SiO₂(101) surface (α-cristobalite) bearing 4.9 OH/nm² as single silanols, reaction O-SiH2I* + O3 → O-SiHI(OOOH)* (oxidant's insertion; following O-H* + SiH2I2 → O-SiH2I* + HI; the grafted Si is bonded to one O of the surface), 1.63 nm² simulation cell | r2SCAN+rVV10 (remark: not checked against measurements; one determinant describes ozone poorly) | activation energy from the adsorbed state 0.30 eV | saddle-point energy relative to the separated reactants -0.11 eV | E_a,rev 3.70 eV | max(E_j − E_i) over all states i and later states j of the reaction path 0.30 eV
NiSi (Pnma), free-standing 1.34 nm thick (010) film, 8 atomic layers | RPBE on rescaled r2SCAN geometries (remark: not checked against measurements) | energy per atom relative to the bulk crystal at 0 K 0.188 eV atom⁻¹ | effective surface energy γ_eff at 0 K (excess energy per nominal area) 1.64 J/m2
bilayer of WSSe (S-W-Se from the bottom) sliding from AbA BaB to AbA CbC stacking, stacking sequence read from the bottom up, capital letters denote anions | r2SCAN+rVV10 (remark: not checked against measurements) | magnitude of the electrostatic potential step across a lone WSSe layer on this lattice 0.716 V | change in electrostatic potential difference across the slab (vacuum above minus vacuum below) -13.5 mV | out-of-plane 2D switchable polarisation (magnitude of ΔP_z/2) 0.060 pC/m | interlayer binding energy for AbA BaB stacking 22.05 meV Å⁻² | energy barrier along the sliding pathway from the AbA BaB-stacked structure 23.94 meV per unit cell | sliding energy barrier per unit area from AbA BaB stacking 2.638 meV Å⁻²
bare C54-TiSi2(001), O atom (bonded to O, and to Si of the surface) of intact adsorbed O2, coverage 0.64 per nm² | r2SCAN on r2SCAN+rVV10 geometries (remark: the thin slab distorts; the surface is metastable, as it has a lower form; at best metastable, as a reacted form is lower) | O Bader charge (ground state) -0.80 e | QTAIM charge of O in the presence of the core hole, including the hole's charge -0.57 e | adsorbate's uptake of Bader electrons in response to core ionisation (overstates the charge transfer) 0.75
gas-phase dissociative ionization e⁻ + BMe2(NEtMe) → BMe(NEtMe) + CH3⁺ + 2 e⁻ | ωB97M-V//ωB97X-D3(BJ) (remark: not checked against measurements) | 0 K thermochemical threshold energy 14.16 eV
monoclinic hafnium(IV) oxide, pair made of a silicon substitutional on hafnium and an oxygen vacancy, charge -1, at a 3-fold site of O, C1 symmetry, atom: the defect's Si, with 2 O and 1 Hf as neighbours | r²SCAN | Einstein frequency along the stiffest axis (all other atoms fixed) 478 1/cm | ν̃_E (intermediate-stiffness axis, all other atoms fixed) 421 1/cm | Einstein wavenumber along the softest principal axis (all other atoms fixed) 263 1/cm
aqueous [Pt(OH)(H2O)3]⁺, square planar, singlet | B3LYP-D4/C-PCM with no outer waters | oxygen–hydrogen bond length for the most positive hydrogen 0.976 Å | vibrational ZPE 236.4 kJ/mol | CN_Pt 4
RP Ca₃Hf₂O₇, (001) film at 0% biaxial strain, space group Cmc21 | DD-PBE0 on r2SCAN+rVV10 geometries (remark: not checked against measurements) | calculated bandgap energy 6.81 eV
bixbyite diindium trioxide (Ia3̄), calcium substitutional on indium, charge 0, spin 1/2, on the In site with 6 O at a mean 2.18 Å, about C1 symmetry, nucleus: In with 6 O at 2.13 to 2.20 Å, 2.16 Å from the atom with the most spin | r2SCAN on HSE06 geometries (remark: a lower, rearranged state exists) | ¹¹⁵In nuclear quadrupole coupling constant -78.3 MHz | spin-up minus spin-down electron count in the atom's Voronoi cell -0.008 electrons
the reaction Ir(EtCp)(cod)* → Ir(cyclo[C(CHCH3)CHCHCHCH])(cod)* + H* on Ir(111) precovered with 1.2 (EtCp) per nm², 1.61 nm² cell, cod: 1,5-cyclooctadiene | harmonic transition-state theory on rev-vdW-DF2 (remark: this method missed its lab check on clean surfaces' barriers; the barrier may be too high, as the path starts above the reactants' lowest state; may be too fast, as any rise to the separated fragments isn't counted) | log10 of the rate constant of the forward reaction in s⁻¹ at 200 °C 4.0 | log10 of the rate constant of the forward reaction in s⁻¹ at 300 °C 5.4 | log10 of the rate constant of the forward reaction in s⁻¹ at 400 °C 6.4
Ta in place of one Ni atom 3.8 Å below the Ni-terminated δ-Ni2Si(100) surface, axes b < a < c | r2SCAN+rVV10 on rescaled rev-vdW-DF2 geometries (remark: the same calculation in rev-vdW-DF2 missed its lab check on pure metals; the clean slab may be magnetic; a whole plane shifted sideways, so it may depend on the slab's size) | ΔE for host + Ta(s) → host with Ta replacing one Ni + Ni(s, ferromagnetic) 1.52 eV
isolated neutral Si–Cr atom pair, lowest-energy state found, with respect to the isolated atoms | scalar-relativistic LDA (remark: not checked against measurements) | potential energy of interaction with the atoms 1.6 Å apart 1.517 eV | potential energy of interaction with the atoms 1.8 Å apart -1.156 eV | potential energy of interaction with the atoms 2 Å apart -2.056 eV
ferroelectric lithium metatantalate (R3c), antimony substitutional on tantalum | HSE06 | nearest-neighbour Sb–O distance, charge state +2 1.89 Å | antimony displacement from the lattice site in the +2 charge state 0.18 Å | nearest-neighbour Sb–O distance, charge state 0 1.95 Å | antimony displacement from the lattice site in the 0 charge state 0.05 Å | nearest-neighbour Sb–O distance, charge state -2 2.15 Å | antimony displacement from the lattice site in the -2 charge state 0.04 Å
surface reaction CCCCC(ads) → CCCC(ads) + C(ads) on Ru/Si-terminated, CsCl-structured RuSi(110) | rev-vdW-DF2 (remark: this method missed its lab check) | activation barrier relative to the adsorbed reactant 1.74 eV
the reaction CH3OH* → CH3O* + H* on Mo(111) | RPBE//rev-vdW-DF2 (remark: not checked against measurements) | reaction energy relative to isolated adsorbed species, without coadsorbate interactions -0.92 eV
added Ru atom in a-Hf₂Si₂O₅N₂, charge state +2, E_F at midgap, averaged over the lowest-energy site of each cell | DD-PBE0 on r2SCAN geometries (remark: not checked against measurements; a learned potential made the glass) | solution energy relative to an isolated Ru atom -3.02 eV
Si₂H₆ adsorption complex on clean Ru(0001), coverage 0.99 per nm², reacted: split into Si2H2 (on Ru) and 4 × H (on Ru), 4 Si-H bonds opened | r2SCAN+rVV10 | change in nonlocal dispersion energy on adsorption -0.57 eV
a-In–Ga–Zn–O with cation ratio In:Ga:Zn = 2:1:1, O atom (bonded to 2 In and 2 Ga; 3.16 Å from the defect) at an O vacancy (charge +2; the missing O was bonded to 2 In, 1 Ga and 1 Zn; nearest metals In at 2.1 Å, Zn at 2.4 Å, Ga at 2.4 Å, In at 2.7 Å and In at 3.5 Å) | r²SCAN (remark: such values missed their lab check; a learned potential made the glass; the structure isn't a minimum in HSE06) | ¹⁷O quadrupole coupling constant (C_Q) 2.72 MHz | EFG tensor asymmetry 0.77
gaseous AlF3(PMe3), name: trifluoro(trimethylphosphine)aluminium | binary-encounter-Bethe (BEB) theory on Hartree-Fock orbitals with an ωB97M-V threshold (remark: not checked against measurements) | 12 eV total electron ionisation (EI) cross-section 0.163 Å² | 15 eV total electron ionisation (EI) cross-section 0.639 Å² | 20 eV total electron ionisation (EI) cross-section 3.23 Å² | 30 eV total electron ionisation (EI) cross-section 8.45 Å² | 50 eV total electron ionisation (EI) cross-section 13.5 Å² | 70 eV total electron ionisation (EI) cross-section 15.1 Å²
NiNbP₂ (Pnma), r2SCAN-relaxed structure, b < a < c | LAK + Boltzmann transport with a constant relaxation time (remark: the same calculation in r2SCAN missed its lab check on Hall coefficients for a constant mean free path) | ordinary low-field Hall coefficient R_H for B ∥ a at 295 K (negative for electrons) 11.7 ×10⁻¹⁰ m³/C | initial slope dρ_H/dB of the ordinary Hall resistivity for B ∥ b at 295 K (negative if electron-like) 2.17 ×10⁻¹⁰ m³/C | 295 K low-field ordinary Hall coefficient (B along c, electrons negative, holes positive) 0.845 ×10⁻¹⁰ m³/C | orientation-averaged normal Hall coefficient at 295 K (low field, negative for n-type conduction) 4.91 ×10⁻¹⁰ m³/C
GeH(SiH₃)(OH)-H + CH3CO3H reaction in water (Ge-H bond oxidation, SiGe cluster model), +3 explicit H2O, 1 M etchant, 1-step oxidation | B3LYP-D4/C-PCM (remark: this method missed its lab check; B3LYP-D4 and ωB97M-V disagree, so the saddle may be misplaced; ωB97M-V's barriers for Ge and SiGe are far above those from measured etch rates) | Gibbs free energy increase at 25 °C between the two points that define the ωB97M-V barrier 79.1 kJ/mol
magnesium monoxide (MgO), gallium substitutional on magnesium, [defect] = 1×10²⁰ cm⁻³, q = +1, ignoring scattering from mobile carriers | HSE06 (partly with r2SCAN force constants) + T-matrix and Boltzmann transport (remark: the same calculation in r2SCAN missed its lab check on dopants that give free carriers) | average phonon-defect relaxation rate 1/τ at 2 THz, mass mismatch only 0.40 ns⁻¹ | average phonon-defect relaxation rate 1/τ at 3 THz, mass mismatch only 3.1 ns⁻¹ | average phonon-defect relaxation rate 1/τ at 4 THz, mass mismatch only 20 ns⁻¹ | average phonon-defect relaxation rate 1/τ at 6 THz, mass mismatch only 170 ns⁻¹ | average phonon-defect relaxation rate 1/τ at 8 THz, mass mismatch only 35 ns⁻¹ | average phonon-defect relaxation rate 1/τ at 12 THz, mass mismatch only 19 ns⁻¹
one Cl₂ molecule on freestanding N-doped porous graphene (pore of one missing six-atom ring, 6 substitutional N atoms at the rim) | HSE06-D3(BJ) on r2SCAN+rVV10 geometries (remark: r2SCAN+rVV10 missed its lab check on the few such cases measured; partly strain, at r2SCAN+rVV10's lattice constant) | ΔE (free gas → permeation TS) 0.76 eV | permeation barrier from the physisorbed state 1.11 eV | energy needed to climb from the intrapore minimum to the highest point on the way through 0.46 eV
4H-carborundum, pair made of a nitrogen substitutional on carbon and a phosphorus substitutional on silicon, lowest-energy structure taken separately for each charge | HSE06 (remark: the pair may not be bound; not checked against measurements) | relaxation volume ΔV_rel of the +2 charge state, Fermi energy at the valence band edge -4.8 Å³ | relaxation volume for q = +2, E_F at the CBM -4.1 Å³ | linear strain dependence of the formation energy under in-plane biaxial tension on (001), defect charge +2, Fermi level pinned at the valence band edge 52 meV/% | minimum ∂E_form/∂ε over orientations, uniaxial tension along [100] with lateral relaxation, charge state +2, Fermi level at E_v 19 meV/% | strain coefficient of the formation energy (tension positive) for uniaxial loading along [100] with free lateral relaxation, most positive over orientations, charge +2, Fermi level at E_V 21 meV/%